Simulation summary

With r2SCAN ΔSCF on r2SCAN+rVV10 geometries, we obtain for a Ge atom (in Cl2Ge; bonded to 2 Cl, and to Ge of the surface) of reacted GeCl4 (split into Cl2Ge (on Ge) and 2 × Cl (on Ge)) on Ge(100)-p(2×2) (clean, buckled dimers) (coverage 0.78 per nm²) (remark: its lab check passed, but had no case like this; a 3p hole stands in for the 3d one; other products may be lower) an initial-state part of the Ge 3d5/2 shift (relative to the substrate's own line) of 0.90 eV.